* Ba₃Ge₆O₁₂N₂ (P3̄): r²SCAN electron density of states mass 0.42 m_e, effective density of conduction states at 300 K 6.7e+18 per cm³, distance to the next conduction band 1.93 eV, hole mass 3.7 m_e, hole density of states mass 3.8 m_e, effective density of valence states at 300 K 1.9e+20 per cm³
* ZrHfBa₂Se₆ (Fm3̄m): r2SCAN+rVV10 electron density of states mass 0.95 m_e, effective density of conduction states at 300 K 2.3e+19 per cm³, distance to the next conduction band 0.00 eV, hole mass 0.77 m_e, hole density of states mass 2.1 m_e, effective density of valence states at 300 K 7.9e+19 per cm³
* stannite-type GaZn₂CuSe₄: r²SCAN electron density of states mass 0.11 m_e, effective density of conduction states at 300 K 9.3e+17 per cm³, distance to the next conduction band 1.44 eV, hole mass 0.81 m_e, hole density of states mass 1.1 m_e, effective density of valence states at 300 K 2.8e+19 per cm³
* Na2ScInO4 (P2/m): r²SCAN electron density of states mass 0.38 m_e, effective density of conduction states at 300 K 6e+18 per cm³, distance to the next conduction band 1.36 eV, hole mass 1.8 m_e, hole density of states mass 3.7 m_e, effective density of valence states at 300 K 1.8e+20 per cm³
* C₁₁H₁₁NO₃S (P1̄): r2SCAN+rVV10 electron density of states mass 8.5 m_e, effective density of conduction states at 300 K 6.2e+20 per cm³, distance to the next conduction band 0.03 eV, hole mass 8.6 m_e, hole density of states mass 11 m_e, effective density of valence states at 300 K 9.2e+20 per cm³
* Ti₁₁O₁₈ (P1): r2SCAN+U electron density of states mass 1.9 m_e, effective density of conduction states at 300 K 6.4e+19 per cm³, distance to the next conduction band of its spin 0.08 eV, distance to the conduction bottom of the other spin 0.06 eV, hole mass 13 m_e, hole density of states mass 10 m_e
* Er₂DyCs₃Se₆ (C2/m): r2SCAN+rVV10 electron density of states mass 1.1 m_e, effective density of conduction states at 300 K 3e+19 per cm³, distance to the next conduction band 0.51 eV, hole mass 0.76 m_e, hole density of states mass 1.5 m_e, effective density of valence states at 300 K 4.5e+19 per cm³
* Rb2Pd3S4 (Fmmm): r²SCAN electron density of states mass 2.3 m_e, effective density of conduction states at 300 K 8.6e+19 per cm³, distance to the next conduction band 0.29 eV, hole mass 2.9 m_e, hole density of states mass 2.6 m_e, effective density of valence states at 300 K 1e+20 per cm³
* Cd₂SrRb₃Cl₉ (P3̄m1): r2SCAN+rVV10 electron density of states mass 0.39 m_e, effective density of conduction states at 300 K 6.2e+18 per cm³, distance to the next conduction band 1.85 eV, hole mass 1.2 m_e, hole density of states mass 5.8 m_e, effective density of valence states at 300 K 3.5e+20 per cm³
* HfYSbO₆ (P3̄1c): r²SCAN electron density of states mass 0.62 m_e, effective density of conduction states at 300 K 1.2e+19 per cm³, distance to the next conduction band 0.26 eV, hole mass 5.5 m_e, hole density of states mass 19 m_e, effective density of valence states at 300 K 2e+21 per cm³
* Ba2PtSe (P4/mmm): r2SCAN+rVV10 electron density of states mass 1.1 m_e, effective density of conduction states at 300 K 3e+19 per cm³, distance to the next conduction band 0.67 eV, hole mass 0.41 m_e, hole density of states mass 0.66 m_e, effective density of valence states at 300 K 1.3e+19 per cm³
* SbSI (Pnma): r2SCAN+rVV10 electron density of states mass 1.6 m_e, effective density of conduction states at 300 K 5.1e+19 per cm³, distance to the next conduction band 0.00 eV, hole mass 0.91 m_e, hole density of states mass 2.2 m_e, effective density of valence states at 300 K 8.2e+19 per cm³
* K6EuBr8 (Fm-3m): r2SCAN+rVV10 electron density of states mass 0.26 m_e, effective density of conduction states at 300 K 3.4e+18 per cm³, distance to the next conduction band of its spin 0.63 eV, distance to the conduction bottom of the other spin 0.06 eV, hole density of states mass 38 m_e, effective density of valence states at 300 K 5.9e+21 per cm³
* NbCoLaBaO₆ (P1): r2SCAN+U electron density of states mass 4.7 m_e, effective density of conduction states at 300 K 2.6e+20 per cm³, distance to the next conduction band of its spin 0.29 eV, hole mass 4.8 m_e, hole density of states mass 5.8 m_e, effective density of valence states at 300 K 3.5e+20 per cm³
* ZnCdO₂ (P3m1): r²SCAN electron density of states mass 0.13 m_e, effective density of conduction states at 300 K 1.2e+18 per cm³, hole mass 1.3 m_e, hole density of states mass 3.2 m_e, effective density of valence states at 300 K 1.5e+20 per cm³, distance to the next valence band 0.00 eV
* protactinium oxytribromide (C2/m): r2SCAN+rVV10 electron density of states mass 29 m_e, effective density of conduction states at 300 K 4e+21 per cm³, distance to the next conduction band 0.00 eV, hole mass 2.1 m_e, hole density of states mass 3.4 m_e, effective density of valence states at 300 K 1.6e+20 per cm³
* MnTi₂P₃O₁₂ (R3̄c): r2SCAN+U electron density of states mass 11 m_e, effective density of conduction states at 300 K 9.7e+20 per cm³, distance to the next conduction band of its spin 0.00 eV, distance to the conduction bottom of the other spin 1.25 eV, hole mass 4.4 m_e, hole density of states mass 4.6 m_e
* PdKAsS₄ (I4/mcm): r2SCAN+rVV10 electron density of states mass 1.4 m_e, effective density of conduction states at 300 K 4e+19 per cm³, distance to the next conduction band 0.38 eV, hole mass 2.1 m_e, hole density of states mass 2.0 m_e, effective density of valence states at 300 K 7e+19 per cm³
* thallium formate (Pnna): r²SCAN electron density of states mass 0.67 m_e, effective density of conduction states at 300 K 1.4e+19 per cm³, distance to the next conduction band 0.17 eV, hole mass 1.2 m_e, hole density of states mass 2.5 m_e, effective density of valence states at 300 K 1e+20 per cm³
* K3Sm3NpS8 (R-3m): r2SCAN+rVV10 electron density of states mass 7.0 m_e, effective density of conduction states at 300 K 4.7e+20 per cm³, distance to the next conduction band of its spin 0.04 eV, hole mass 8.6 m_e, hole density of states mass 6.4 m_e, effective density of valence states at 300 K 4e+20 per cm³
* MgAlVO4 (Imma): r2SCAN+U electron density of states mass 3.6 m_e, effective density of conduction states at 300 K 1.7e+20 per cm³, distance to the next conduction band of its spin 0.00 eV, hole mass 9.2 m_e, hole density of states mass 14 m_e, effective density of valence states at 300 K 1.4e+21 per cm³
* GaLiNa₂F₆ (P2₁/c): r²SCAN electron density of states mass 0.64 m_e, effective density of conduction states at 300 K 1.3e+19 per cm³, distance to the next conduction band 1.97 eV, hole mass 16 m_e, hole density of states mass 32 m_e, effective density of valence states at 300 K 4.6e+21 per cm³
* Sn₂K₂RbBr₇ (Imm2): r2SCAN+rVV10 electron density of states mass 1.3 m_e, effective density of conduction states at 300 K 3.9e+19 per cm³, distance to the next conduction band 0.29 eV, hole mass 0.53 m_e, hole density of states mass 1.4 m_e, effective density of valence states at 300 K 4.3e+19 per cm³
* InK₂RbI₄ (P2/m): r2SCAN+rVV10 electron density of states mass 0.75 m_e, effective density of conduction states at 300 K 1.6e+19 per cm³, distance to the next conduction band 0.60 eV, hole mass 2.9 m_e, hole density of states mass 6.4 m_e, effective density of valence states at 300 K 4e+20 per cm³
* CaLiI₃ (P2₁/m): r2SCAN+rVV10 electron density of states mass 1.0 m_e, effective density of conduction states at 300 K 2.5e+19 per cm³, distance to the next conduction band 0.45 eV, hole mass 1.3 m_e, hole density of states mass 1.7 m_e, effective density of valence states at 300 K 5.4e+19 per cm³
* YWO4 (C2): r2SCAN+U electron density of states mass 3.6 m_e, effective density of conduction states at 300 K 1.7e+20 per cm³, distance to the next conduction band of its spin 0.04 eV, hole mass 11 m_e, hole density of states mass 15 m_e, effective density of valence states at 300 K 1.5e+21 per cm³
* C₁₅H₂₀Cl₂N₂Ru (P1̄): r2SCAN+rVV10 electron density of states mass 5.2 m_e, effective density of conduction states at 300 K 3e+20 per cm³, distance to the next conduction band 0.11 eV, hole mass 34 m_e, hole density of states mass 14 m_e, effective density of valence states at 300 K 1.3e+21 per cm³
* NbCrCaSrO₆ (Pc): r2SCAN+U electron density of states mass 3.0 m_e, effective density of conduction states at 300 K 1.3e+20 per cm³, distance to the next conduction band of its spin 0.00 eV, hole mass 12 m_e, hole density of states mass 14 m_e, effective density of valence states at 300 K 1.3e+21 per cm³
* BeTe (P42/mnm): r²SCAN electron density of states mass 0.69 m_e, effective density of conduction states at 300 K 1.4e+19 per cm³, distance to the next conduction band 1.62 eV, hole mass 0.58 m_e, hole density of states mass 1.3 m_e, effective density of valence states at 300 K 3.9e+19 per cm³
* BiInS2 (R3m): r2SCAN+rVV10 electron density of states mass 0.82 m_e, effective density of conduction states at 300 K 1.9e+19 per cm³, distance to the next conduction band 1.25 eV, hole mass 0.44 m_e, hole density of states mass 0.61 m_e, effective density of valence states at 300 K 1.2e+19 per cm³
* Mn₂RbCs₂Cl₇ (I4/mmm): r2SCAN+U+rVV10 electron density of states mass 3.4 m_e, effective density of conduction states at 300 K 1.6e+20 per cm³, distance to the next conduction band of its spin 0.00 eV, hole mass 7.2 m_e, hole density of states mass 8.5 m_e, effective density of valence states at 300 K 6.2e+20 per cm³
* K2Co(SeO3)2 (C2/m): r2SCAN+U electron density of states mass 21 m_e, effective density of conduction states at 300 K 2.5e+21 per cm³, distance to the next conduction band of its spin 0.73 eV, hole mass 16 m_e, hole density of states mass 15 m_e, effective density of valence states at 300 K 1.4e+21 per cm³